DFT results

## tetragonal La-1111(113) surface, terminated by a half layer of Fe₂As₂ over La, 2 O, La, Fe₂As₂ and La, from the bulk band edges
HSE06 hybrid DFT results
surface electron affinity χ: 2.73 eV

## Y₃CoAlS₇(11-20) surface (P6₃), terminated by Y over YS, from the bulk band edges
HSE06 hybrid DFT results
surface electron affinity χ: 2.53 eV